Si-doped polar orthorhombic Hf$_{0.25}$Zr$_{0.75}$O$_{2}$ (Pca2₁) with Si on 3.12% of cation sites, stress-free, one quasi-random Zr24Hf7SiO64 cell
functional: r2SCAN+rVV10
cell volume per cation: 33.61 Å^3
mean polar shift of the anions from ideal fluorite positions: 0.259 Å

Sc-doped antipolar orthorhombic Pbca HfO$_{2}$ with 6.25% Sc on the cation sites and 1.56% charge-compensating O vacancies on the O sites, clamped to the polar phase's (001) plane at 0% biaxial strain, in its own lowest orientation, one quasi-random Hf30Sc2O63 cell
functional: r2SCAN+rVV10
cell volume per cation: 33.09 Å^3
half the trace of the in-plane stress tensor (tensile positive): 1.7 GPa

polar orthorhombic (Pca21) Hf$_{0.5}$Zr$_{0.5}$O$_{2}$ with Sr on 6.25% of the cation sites and compensating vacancies on 3.12% of the O sites, (111) film at -2% biaxial strain, one quasi-random Hf15Zr15Sr2O62 cell, uniform polarization reversal with the polar and spacer layers swapping roles
functional: r2SCAN+rVV10
transition-state volume per cation: 33.55 Å^3
calculated bandgap (at the transition state): 4.1 eV

polar orthorhombic (Pca21) Hf$_{0.5}$Zr$_{0.5}$O$_{2}$ with Al on 6.25% of the cation sites and Cl on 3.12% of the anion sites, stress-free, one quasi-random Hf15Zr15Al2O62Cl2 cell, lowest unconstrained path found for polarization reversal in 32 formula units
functional: r2SCAN+rVV10
transition-state volume per cation: 34.26 Å^3
calculated bandgap (at the transition state): 4.6 eV

Li-Sc co-doped wurtzite ZnO with 8.33% Li and 8.33% Sc on the cation sites, stress-free, one quasi-random Zn40Li4Sc4O48 cell, lowest unconstrained path found for polarization reversal in 48 formula units
functional: r2SCAN+rVV10
transition-state volume per cation: 22.56 Å^3
axial ratio c/a at the transition state: 1.303
calculated bandgap (at the transition state): 1.5 eV

polar orthorhombic (Pca21) ZrO$_{2}$ with Ca on 6.25% of the cation sites and compensating vacancies on 3.12% of the O sites, (001) film at +2% biaxial strain, one quasi-random Zr30Ca2O62 cell, uniform polarization reversal with the polar and spacer layers swapping roles
functional: r2SCAN+rVV10
remark: the polar phase is strongly distorted
transition-state volume per cation: 35.07 Å^3
calculated bandgap (at the transition state): 4.1 eV

layered hexagonal ZnO, held flat, with Sc substituted on 8.33% of cation sites and 4.17% of cation sites left vacant for charge compensation, stress-free, one quasi-random Zn42Sc4O48 cell
functional: r2SCAN+rVV10
cell volume per cation: 22.66 Å^3
unit-cell c/a ratio: 1.302

polar orthorhombic (Pca21) HfO$_{2}$ with Gd on 6.25% of the cation sites and compensating vacancies on 1.56% of the O sites, (001) film at +1% biaxial strain, one quasi-random Hf30Gd2O63 cell, uniform polarization reversal through the tetragonal structure
functional: r2SCAN+rVV10
remark: the tetragonal structure is no minimum here, so the path may pass by others; 4f levels left out
transition-state volume per cation: 34.05 Å^3
calculated bandgap (at the transition state): 4.1 eV

zinc blende AlN co-doped with 12.5% B and 12.5% La on the cation sites, stress-free, one quasi-random Al36B6La6N48 cell
functional: r2SCAN+rVV10
cell volume per cation: 22.03 Å^3